compound & symmetry & case & theory & remark & result \\
\hline
ZrHfO$_4$ & Pc, monoclinic & Y–Ta defect pair (Y$_{Zr}$–Ta$_{Hf}$), polar orthorhombic phase, Hf and Zr in alternate (001) planes, charge +1, spin 1/2, about C1 symmetry, nucleus: Y with 8 O at 2.19 to 3.02 Å, part of the defect, 2.38 Å from the atom with the most spin & DD-PBE0 on HSE06 geometries & a lower, rearranged state exists & atomic spin population (Voronoi partitioning) -0.002 electrons \\
vapor-phase ligand metathesis of MoHF$_5$ with BH$_3$ giving MoH$_2$F$_4$ and BH$_2$F & - & - & ωB97X-D3(BJ) & a species has a lower, rearranged form & length of the newly formed Mo–H bond in the first product 1.64 Å; first-product Mayer bond order for the newly created Mo–H bond 0.93; charge on Mo in the first product from Hirshfeld population analysis 0.96 e \\
amorphous In-Zn oxide (In:Zn = 5:1) & - & O atom (bonded to 3 In at 2.06 to 2.18 Å), defect-free, quenched sample 3 & r2SCAN with semicore states & such values missed their lab check; a learned potential made the glass & oxygen-17 quadrupolar coupling C_Q 5.22 MHz \\
Ti-O bond breaking by HF(aq) in TiO$_2$ modeled as a Ti(OH)$_3$-OTi(OH)$_3$ cluster & - & 4 further explicit waters, etchant at 1 mol/L, a path on which the metal first binds the new group & ωB97M-V/SMD//B3LYP-D4 & this method missed its lab check; the metal has fewer neighbors than in many solids, so may react far more easily than its film; the metal may hold too few waters; ωB97M-V's barriers on metals are below measured ones; forms with a further bridge, which can be much lower, were left out & activation free energy at 25 °C (largest rise from the reactants or any earlier minimum) 41.9 kJ/mol; log10(k$_{Eyring}$/s⁻¹) per bond at 25 °C with 1 mol/L etchant 5.4 \\
(0001)-oriented β-Si$_3$N$_4$ with 6.0 NH$_2$ and 6.0 NH surface species per nm² & - & band of the N-H stretch of weakly hydrogen-bonded NH bonded to two Si (3 modes per cell) at the reacting site before the step N-H* + HfBr4 → N-HfBr3* + HBr, 1.5 nm² cell & r2SCAN+rVV10 & not checked against measurements & infrared intensity per cell for polarization perpendicular to the surface 33 km/mol \\
Al$_8$SbAs$_7$ & F$\bar{4}$3m, cubic & Au substitutional on Al (Au$_{Al}$), an ordered alloy, on the 16e site with 3 As + 1 Sb neighbours at a mean 2.49 Å & HSE06 & - & d$_{min}$(Au–As), q = -2 2.49 Å; off-center displacement of Au (charge state -2) 0.39 Å \\
hydrogen interstitial defect in a-In-Sn-O, In/Sn = 5/1 & - & mean over samples, Fermi level at the conduction band minimum, against ½H2 & HSE06 (relaxed in HSE06) & a learned potential made the glass; the activation energy is too high, to judge by measurements on In-Ga-Zn oxides & formation plus migration energy for long-range diffusion, from the lowest-energy site, charge state +1 -0.34 eV \\
HfSiO4 & I41/amd & Zn on Hf's site, net spin 0 μB at charge 0 and 1 μB at charge -1, in a metastable form at charge -1 & HISS & one charge is never the lowest (negative U); this method missed its lab check & (0/-) acceptor level above the valence band 2.01 eV; (0/-) acceptor level below the conduction band 6.20 eV \\
zinc blende ZnS & - & interstitial Co (Co$_{i}$), in the lowest form on its migration path & r2SCAN & not checked against measurements & relaxation volume ΔV$_{rel}$ of the +1 charge state, Fermi energy at the valence band edge 8.6 Å3; relaxation volume for q = +1, E$_F$ at the CBM 17.9 Å3 \\
amorphous In-Ga-Zn oxide (In:Ga:Zn = 2:3:1) & - & Ga atom (bonded to 5 O; 3.84 Å from the defect) at interstitial H (charge +1; as a hydroxyl; nearest metals Ga at 2.4 Å, Ga at 2.7 Å, Ga at 2.7 Å, Ga at 3.4 Å and In at 3.5 Å) & r2SCAN & not checked against measurements; a learned potential made the glass; without the cell's charged background, about 0.2 eV higher per unit of positive charge; with the core hole its sign may differ & Ga 1s BE shift (initial state only) vs. mean Ga BE of the defect-free film -0.39 eV; ΔE$_B$(Ga 1s, initial state) with respect to the same site in the defect-free cell 0.01 eV \\
TaSi2 & P6222 & dissolved Sc, rich limits set by the pure elements or spontaneous vacancies, ignoring other compounds & r2SCAN & this method missed its lab check; this route is in doubt & equilibrium activation energy for diffusion by the Ta vacancy mechanism, relative to its most stable site (Ta-rich limit) 9.11 eV; activation energy for Ta-vacancy-mediated diffusion at equilibrium under Si-rich conditions, referenced to the most stable site 7.73 eV \\
4H-SiC & P6$_3$mc, hexagonal & F–Sc defect pair (F$_{i}$–Sc$_{Si}$), in its lowest form at each charge & HSE06 & not checked against measurements & relaxation volume ΔV$_{rel}$ of the +1 charge state, Fermi energy at the valence band edge 18.5 Å3; relaxation volume for q = +1, E$_F$ at the CBM 18.9 Å3; rate of change of the formation energy with equibiaxial tensile strain in (001), charge +1, Fermi level at the top of the valence band -434 meV/%; rate of change of the formation energy with uniaxial-stress tensile strain along [100], q = +1, Fermi energy at the valence band edge, lowest value over orientations -176 meV/%; formation energy change per unit tensile strain under [100] uniaxial stress, highest value over orientations, q = +1, E$_F$ at the valence band maximum -164 meV/% \\
adsorbate-free Cu (111) facet & - & B atom (in B2H5; bonded to 3 H and B, and to 3 Cu of the surface) of the adsorbed product of the step B2H6 → H* + B2H5* (B2H6 dissociates at its B-H bond), coverage 1.14 per nm² & PBEsol ΔSCF on r2SCAN+rVV10 geometries & not checked against measurements; the product may have lower forms & E$_B$(B 1s) + Φ(adsorbate-free surface) − E$_B$(B 1s, B bonded to 4 H and B in B$_2$H$_6$ gas) -2.24 eV \\
elementary step RhCl(CO)* → RhCl* + CO* on Rh(211) at an O precoverage of 15.0 nm⁻² & - & 1.07 nm² cell & optB88-vdW//rev-vdW-DF2 & the same calculation in rev-vdW-DF2 missed its lab check on clean surfaces' barriers; the surface itself rearranges; the layer rearranges into a higher form than its reference, and a lower one may exist; the search may have missed a lower arrangement of the layer & E$_a$ from the adsorbed reactant 2.22 eV \\
zinc blende AlN co-doped with 4.17% Ga and 4.17% La on the cation sites & - & stress-free, one quasi-random Al44Ga2La2N48 cell & r2SCAN & not checked against measurements & relative energy (wurtzite phase = 0) 44.7 meV per formula unit \\
wurtzite-structured Al$_{0.86}$Sc$_{0.14}$N(0001) thin film with cobalt (0001) top and bottom electrodes shorted together & - & 8 cation planes thick, ordered alloy with zigzag chains of the rarer cation, hcp Co strained to fit the film, abrupt single-domain model & RPBE on r2SCAN+rVV10 geometries & the same calculation in HSE06 missed its lab check; an electrode reconstructed & electron SBH at the interface on the tail side of the polarization vector 1.65 eV; electron SBH at the interface on the head side of the polarization vector 1.87 eV; E$_F$ − E$_V$ at the interface that the polarisation points away from 1.87 eV; Schottky barrier for holes Φ$_{Bp}$ (P toward the contact) 1.65 eV \\
gaseous CuF(hfac) & - & name: fluoro(hexafluoroacetylacetonato)copper & G0W0@ωB97X-D3(BJ)//ωB97X-D3(BJ) & not checked against measurements & BE of occupied level 7 (levels counted from the highest, degeneracies grouped) 13.3 eV; BE of occupied level 8 (levels counted from the highest, degeneracies grouped) 13.6 eV; BE of occupied level 9 (levels counted from the highest, degeneracies grouped) 13.8 eV; BE of occupied level 10 (levels counted from the highest, degeneracies grouped) 14.2 eV; BE of occupied level 11 (levels counted from the highest, degeneracies grouped) 14.6 eV; BE of occupied level 12 (levels counted from the highest, degeneracies grouped) 14.6 eV \\
amorphous HfO2 on monolayer WS2 & - & O atom (bonded to 4 Hf at 2.11 to 2.34 Å; 2.4 Å from the defect's centre; 4.7 Å into the amorphous HfO2 from the interface) at an O vacancy (charge +2; 5.2 Å into the amorphous HfO2 from the interface) in a stack & r2SCAN ΔSCF on HSE06+D3(BJ) geometries & atoms' shifts narrowly missed their lab check; one small model of the interface; includes a wider rearrangement of the stack & O 1s core-level shift with respect to the mean binding energy in the interior of a-HfO$_2$ without the defect 1.23 eV \\
sinoite (Si$_2$N$_2$O) & - & P–F defect pair (P$_{Si}$–F$_{O}$), charge -1, spin 1/2, about C1 symmetry, nucleus: Si with 1 O at 1.63 Å and 3 N at 1.70 to 1.73 Å, 4.7 Å from the atom with the most spin & DD-PBE0 on HSE06 geometries & this charge is never the stable one; the isotropic part lacks core polarization & isotropic HFCC of ²⁹Si -43.9 MHz; b(²⁹Si) (A∥ = a + 2b) -2.29 MHz \\
amorphous-phase InGaZnO$_4$ & - & Ga atom (bonded to 4 O; to 5 O without the defect; 3.77 Å from the defect) at an O vacancy with one H 2.7 Å away (charge -1; as H on metal; the missing O was bonded to 1 In and 3 Zn; the metals nearest to the vacant site are In at 1.4 Å, Zn at 2.2 Å, Zn at 2.4 Å, Zn at 3.0 Å and In at 3.2 Å) & LAK on r2SCAN geometries & such values missed their lab check; a learned potential made the glass; metals trap two of the electrons, and in HSE06 such forms are almost never as stable as charge +1; includes a lasting rearrangement of the glass & ⁷¹Ga QCC (C_Q) 27.8 MHz \\
regular Si-N bond near the Si$_4$O$_5$N$_2$/Si(001) interface & - & 0.9 Å into the Si from interface 1, total charge 0, reaction: Si-N + H2 → Si-H + H-N & HISS & one path at one site in one model; not checked against measurements & ΔE‡ (forward) 1.64 eV; reverse activation energy 2.52 eV; ΔE = E$_{final}$ − E$_{initial}$ -0.87 eV \\
Al$_5$Y$_3$O$_{12}$ garnet & - & Be substitutional on Al (Be$_{Al}$), on the 24d site with 4 O neighbours at a mean 1.77 Å & r2SCAN & this charge state isn't settled & local magnetic moment on the Be atom in charge state +2, within its PAW sphere -0.01 μ_B \\
amorphous In-Ga oxide (In:Ga = 1:1) & - & O atom (neighbours Ga at 1.92 Å (which has 5 O), Ga at 2.05 Å (4 O), In at 2.19 Å (6 O), In at 2.21 Å (4 O); 2.43 Å from the defect) at an O vacancy holding one H (charge +1; as H on metal; the missing O was bonded to 1 In and 2 Ga; nearest metals Ga at 1.6 Å, In at 2.1 Å, Ga at 2.1 Å, In at 3.5 Å and Ga at 3.7 Å) & HSE06 on r2SCAN geometries & such values missed their lab check; a learned potential made the glass & oxygen-17 quadrupolar coupling C_Q 1.06 MHz; η (EFG) 0.48 \\
ZrN & Fm$\bar{3}$m, cubic & under a constant hydrostatic pressure of 4 GPa, in shear on (110) along [1-10], other stresses relaxed, stress and strain counted from the hydrostatic state & r2SCAN & past the first instability in r2SCAN & normal strain ε$_n$ across the shear plane at γ = 14% 3.3 %; normal strain ε$_n$ across the shear plane at γ = 17.5% 5.3 %; normal strain ε$_n$ across the shear plane at γ = 21% 7.4 %; normal strain ε$_n$ across the shear plane at γ = 24.5% 9.5 % \\